Computed values

According to PBEsol, the point defect Ba_{Cs} in Cs2PtF4Cl2 (#139) (sublattice concentration 1/8) (remark: doubtful) has a substitution energy E_sub of -1.91 eV.

At the r²SCAN+rVV10 level, the point defect Pb_{Tl} in thallium rhenium chloride Tl2ReCl6 (#225) (sublattice concentration 1/8) (remark: not the ground state; doubtful: the cell's symmetry or starting geometry may have kept it from a lower structure) shows a substitution energy E_sub of 1.00 eV.

According to rSCAN, the point defect Ru_{Ir} in rutile-type IrO2 (sublattice concentration 1/8) (remark: doubtful: it includes the strain energy of another functional's geometry) has a substitution energy E_sub of -0.85 eV.

According to HSE06, the point defect Au_{Cu} in CuAsO4 (#82) (sublattice concentration 1/4) (remark: doubtful: it includes the strain energy of another functional's geometry) has a substitution energy E_sub of 0.73 eV.

At the r²SCAN+rVV10 level, the point defect Pt_{Ni} in titanium nickel phosphide Ti5Ni4P4 (#2) (sublattice concentration 1/8) shows a substitution energy E_sub of 0.30 eV.

According to r2SCAN, the point defect S_{Se} in Ga3AlSeTe5 (#8) (sublattice concentration 1/5) has a substitution energy E_sub of -0.13 eV.

At the vdW-DF3-opt1 level, the point defect In_{Ge} (site 5 of 5) in tin germanide SnGe5 (#4) (sublattice concentration 1/20) (remark: doubtful: it includes the strain energy of another functional's geometry) shows a substitution energy E_sub of 0.51 eV.

At the HSE06 level, the point defect P_{Se} (next to 1 Ca, 4 Mg and 1 Mn) in calcium magnesium manganese selenide CaMg2MnSe4 (#69) (sublattice concentration 1/16) (remark: doubtful: it includes the strain energy of another functional's geometry) shows a substitution energy E_sub of 2.51 eV.

At the PBEsol+D3 level, the point defect As_{P} in PNO (#145) (sublattice concentration 1/18) (remark: doubtful: it includes the strain energy of another functional's geometry) shows a substitution energy E_sub of 3.73 eV.

At the PET-OMat-S (machine-learned potential) level, the point defect Pb_{In} (site 1 of 2) in yttrium scandium indium nitride YScInN3 (#5) (sublattice concentration 1/6) shows a substitution energy E_sub of 1.92 eV.

According to PBEsol, the point defect W_{Ti} (site 2 of 2) in zirconium titanium nitride ZrTi4N2 (#166) (sublattice concentration 1/16) has a substitution energy E_sub of 1.62 eV.

At the vdW-DF level, the point defect Ta_{Nb} in Nb-Rh-Ni compound NbRhNi4 (#216) (sublattice concentration 1/4) (remark: doubtful: it includes the strain energy of another functional's geometry) shows a substitution energy E_sub of -0.16 eV.

According to r2SCAN, the point defect Nb_{Sc} in Sc-Mo-Al compound Sc2MoAl3 (#166) (sublattice concentration 1/16) has a substitution energy E_sub of 0.65 eV.

According to AM05, Bi substituting for Mg (next to 2 S and 2 Te) in Mg3Zn3S2Te4 (P1) (1 in 9) (remark: doubtful: it includes the strain energy of another functional's geometry) has a substitution energy E_sub of 2.95 eV.

At the HSE06 level, the point defect Re_{Sr} (6-fold site) in Sr3SiO5 (#130) (sublattice concentration 1/12) shows a substitution energy E_sub of 7.28 eV.

According to HSE06, the point defect Ru_{Ir} in Ba-Ir-In compound BaIr2In9 (#191) (sublattice concentration 1/4) (remark: doubtful: it includes the strain energy of another functional's geometry) has a substitution energy E_sub of 0.35 eV.